Simulation summary

[HSE06-D3(BJ)//r²SCAN+rVV10 with a CCSD(T) cluster correction] Si(111) covered by 1 ML H (one per top Si atom), etch step H2O2(g) → OH (on its neighbour Si) + OH (on the site's own Si), with the surface's Si-Si (the named bond) parted, which frees SiF3(OH) (the first reaction of H2O2 near the Si-Si back bond of (*Si)SiF3; once the site has reacted with 2 HF), 1.15 nm² supercell (remark: not checked against measurements): initial-state adsorption energy E_ads (negative values indicate binding) = -0.26 eV, energy of reaction, separated reactants to product = -5.79 eV
[RPBE//r²SCAN+rVV10] (0001) face of alpha-quartz SiO2 bearing 9.7 geminal silanols per square nanometer, etch step (*O)2SiF2 + MeOH(g) → (*O)SiF2(OCH3) + *OH (MeOH breaking the Si-O back bond), cell area 1.44 nm² (remark: not checked against measurements): binding energy of the reactant to the surface (negative if bound) = -0.30 eV, relative energy of the product (separated reactants = 0) = 0.47 eV
[RPBE//r²SCAN+rVV10] 2×1-reconstructed clean Si(001), reaction C2H2(g) → C2H2* (addition to dangling bonds; one C atom bonds to each site) at the two atoms of one dimer (bare Ge and bare Ge), 2.36 nm² supercell (remark: not checked against measurements): binding energy before reaction (negative if bound) = -0.09 eV, product energy referenced to the separated reactants = -1.24 eV